Computed values

Task: estimate the DFT-HSE06 result for the nitrogen-hydrogen pair (N_O–Hᵢ) in alpha-quartz GeO₂ (in its lowest form at each charge) (remark: the supercell may bias an open shell's anisotropy; not checked against measurements).
Answer: thermodynamic transition level ε(+1/0) relative to the valence band maximum at a hydrostatic volumetric strain of -1.5% 1.379 eV, thermodynamic transition level ε(+1/0) relative to the valence band maximum at a hydrostatic volumetric strain of +1.5% 1.356 eV, (+1/0) charge transition level above the VBM at -2% biaxial strain in the (001) plane 1.399 eV, (+1/0) charge transition level above the VBM at +2% biaxial strain in the (001) plane 1.316 eV, defect level E(+1/0) − E_v in the most stable orientation, uniaxially stressed along [100] to -1% strain 1.378 eV and defect level E(+1/0) − E_v in the most stable orientation, uniaxially stressed along [100] to +1% strain 1.357 eV

Q: What does DFT-HSE06 give for the indium-vacancy pair (In_Zn–V_O) in ZnO (in its lowest form at each charge) (remark: the pair may not be bound; its two charges lie on unlike sites or axes; not checked against measurements)?
A: The thermodynamic transition level ε(+3/+1) relative to the valence band maximum at a hydrostatic volumetric strain of -1.5% is 0.653 eV, the thermodynamic transition level ε(+3/+1) relative to the valence band maximum at a hydrostatic volumetric strain of +1.5% is 0.960 eV, the (+3/+1) charge transition level above the VBM at -2% biaxial strain in the (001) plane is 0.508 eV, the (+3/+1) charge transition level above the VBM at +2% biaxial strain in the (001) plane is 1.120 eV, the defect level E(+3/+1) − E_v in the most stable orientation, uniaxially stressed along [100] to -1% strain is 0.750 eV and the defect level E(+3/+1) − E_v in the most stable orientation, uniaxially stressed along [100] to +1% strain is 0.834 eV.